Simulation summary

| Compound | Space group | Case | Method | Remark | Result |
|---|---|---|---|---|---|
| MoRu3Cu2 | P4/mmm | on the lattice of MoPt3Cu2 | mBEEF | - | average DOS within approximately ±0.2 eV of the Fermi level 1.357 states/eV per atom |
| BaCdO2 | R-3m | - | GGA-PBEsol | - | minimum optical phonon frequency ω<sub>min</sub> at the Γ point (imaginary modes negative) 72.84 cm-1; orientationally averaged electronic relative permittivity ε<sub>r</sub>,∞ 5.306; direction-averaged n(0) 2.303; optical anisotropy Δn (n<sub>e</sub> − n<sub>o</sub>) -0.099 |
| trigonal ordered Mg<sub>0.75</sub>Cd<sub>0.25</sub>O | P3m1 | - | GGA-PBEsol | - | average volume per atom 12.9 Å^3/atom |
| tetragonal Mo<sub>5</sub>Sc | P4/mmm | - | GGA-PBEsol | - | average DOS within approximately ±0.4 eV of the Fermi level 0.789 states/eV per atom |
| Ba2CuPdSn6 | Amm2 | - | SOGGA11 | - | formation energy per atom -0.69 eV atom⁻¹ |
| tetragonal CuLiAuPSe<sub>4</sub> | I-4 | - | MACE-MPA-0 (machine-learned potential) | - | average volume per atom 22.9 Å^3/atom |
| Mn2FeGa | P4/mmm | - | HISS | doubtful: it relaxed to a cell whose proportions differ from the given one's by over 8% | average volume per atom 15.4 Å^3/atom |
| tetragonal ordered MnAl<sub>0.5</sub>In<sub>0.5</sub> | P4/mmm | - | HSE | - | calculated band gap 0.00 eV |
| rhombohedral CoGaLa<sub>2</sub>O<sub>6</sub> | R-3 | fixed La<sub>2</sub>InGaO<sub>6</sub> cell | PBEsol+SOC | - | net spin moment 0.34 μB per atom |
| tetragonal GaIn<sub>2</sub>Rh<sub>2</sub>Ru | I4/mmm | - | optB88-vdW | - | calculated band gap 0.00 eV |
| monoclinic B<sub>2</sub>Al<sub>2</sub>PAs<sub>3</sub> | Cm | - | HSE | - | formation energy per atom -0.17 eV atom⁻¹ |
| Ca2PdO4 | Cmmm | - | HSE | - | calculated band gap 2.90 eV |
| orthorhombic Al<sub>4</sub>CuPtTi<sub>2</sub> | Amm2 | - | r2SCAN+SOC | - | average DOS within approximately ±0.2 eV of the Fermi level 0.679 states/eV per atom |
| trigonal La<sub>2</sub>CaTe<sub>3</sub> | P-3m1 | +5.4% shear, axes [0001] and [1-100] | GGA-PBEsol | without LO-TO splitting | highest Γ-point phonon frequency 208 cm-1 |
| monoclinic Sc<sub>2</sub>GeS<sub>4</sub> | C2/m | - | PET-MAD-S 1.6 (machine-learned potential) | - | average volume per atom 21.5 Å^3/atom |
| tetragonal In<sub>6</sub>TiHfSc<sub>4</sub> | I4/mmm | - | PBEsol+SOC | - | net spin moment 0.01 μB per atom |